DFT results

compound & space group & method & result \\
\hline
Sr4Au2Zn & R-3m & r2SCAN & width of the hyperbolic frequency range 0.00 eV; mean imaginary part of the interband dielectric function from 800 to 2500 nm 26 \\
Na3CeY2S6 & C2/m & r2SCAN & magnetic moment 0.1 Bohr magnetons per atom \\